Simulation summary

| Formula | System | Functional | Remark | Change in specific resistance relative to the clean grain boundary [fΩ m²] | Specific resistance [fΩ m²] | Mean electron reflection probability [%] | Area-normalised Landauer conductance, G/A [×10¹⁵ S/m²] |
|---|---|---|---|---|---|---|---|
| Ti at the Σ5 (210)[001] symmetric tilt grain boundary in fcc Al | substituting for Al, 1.12 solute atoms per nm² | LAK + Landauer transport | the same calculation in r2SCAN missed its lab check on pure metals' clean boundaries; may not be converged | 0.094 | 0.543 | 42.9 | 0.7899 |
| P at the [1-10]-tilt Σ3 (112) coherent twin boundary in body-centered cubic W | replacing W, 2.71 solute atoms per nm² | LAK + Landauer transport | the same calculation in r2SCAN missed its lab check on pure metals' clean boundaries; may not be converged | 0.48 | 1.58 | 53.6 | 0.3392 |
| N at the [1-10]-tilt Σ11 (332) symmetric grain boundary in fcc Cu | interstitial dopant, areal concentration 3.34×10¹⁸ m⁻² | PBEsol + Landauer transport | the same calculation in r2SCAN missed its lab check on pure metals' clean boundaries; may not be converged | 0.288 | 0.469 | 34.5 | 0.7353 |
| Ru-doped Σ5 (001) twist grain boundary of fcc Ir | replacing Ir, 2.71 solute atoms per nm² | PBEsol+SOC + Landauer transport | the same calculation in r2SCAN missed its lab check on pure metals' clean boundaries; may not be converged | 0.024 | 0.636 | 55.0 | 0.8648 |
| Ag solute at the fcc Rh Σ3 (111)[1-10] STGB (coherent twin) | replacing Rh, 3.2 solute atoms per nm² | r²SCAN + Landauer transport | this method missed its lab check on pure metals' clean boundaries; may not be converged | 0.123 | 0.197 | 30.4 | 1.540 |
| W at the symmetric Σ9 (221)[1-10] tilt GB in Mo (bcc) | replacing Mo, 3.36 solute atoms per nm² | LAK + Landauer transport | the same calculation in r2SCAN missed its lab check on pure metals' clean boundaries; the solute hardly binds there; the solute's site lies off the boundary plane; may not be converged | -0.001 | 0.943 | 52.0 | 0.5518 |
| Al substituting for Ti at the (131) twin boundary in C54 TiSi2 | 2.74 solute atoms per nm², with a the shortest axis and c the longest | LAK + Landauer transport | the same calculation in r2SCAN missed its lab check on pure metals' clean boundaries; may not be converged | 0.080 | 1.99 | 55.5 | 0.2793 |
| Zn at the (20-21)[1-210] symmetric tilt grain boundary in hcp Ru | substituting for Ru, 4.18 solute atoms per nm² | LAK + Landauer transport | the same calculation in r2SCAN missed its lab check on pure metals' clean boundaries; may not be converged | 0.233 | 0.700 | 51.3 | 0.7331 |
| Si substituting for Al at the Σ5 (310)[001] symmetric tilt grain boundary in θ-CuAl2 | solute concentration per unit boundary area: 2.2 nm⁻² | LAK + Landauer transport | the same calculation in r2SCAN missed its lab check on pure metals' clean boundaries; may include another fault beside the boundary; may not be converged | 0.064 | 0.588 | 34.8 | 0.5929 |
| Σ9(221)[1-10] STGB in CsCl-type NiAl with Mg substituted for Ni | solute concentration per unit boundary area: 1.35 nm⁻² | r²SCAN + Landauer transport | this method missed its lab check on pure metals' clean boundaries; a lower structure may exist; may not be converged | -0.050 | 1.07 | 53.0 | 0.4974 |
| (101)-twinned MnP-type NiSi with Ni replaced by Ru at the twin boundary | solute concentration per unit boundary area: 1.98 nm⁻² | r²SCAN + Landauer transport | this method missed its lab check on pure metals' clean boundaries; a lower structure may exist; the solute hardly binds there; the solute's site lies off the boundary plane; may not be converged | 0.92 | 2.59 | 61.9 | 0.2384 |